the gas-phase ligand exchange WOF4 + SiCl(CH3)3 → WOClF3 + SiF(CH3)3 by transition-state theory with Eckart tunneling on ωB97M-V//ωB97X-D3(BJ) (remark: not checked against measurements) → log10(k<sub>∞</sub>/k<sub>coll</sub>) at 100 °C -13.5, log10(k<sub>∞</sub>/k<sub>coll</sub>) at 200 °C -11.9, log10(k<sub>∞</sub>/k<sub>coll</sub>) at 300 °C -10.8, log10(k<sub>∞</sub>/k<sub>coll</sub>) at 400 °C -10.1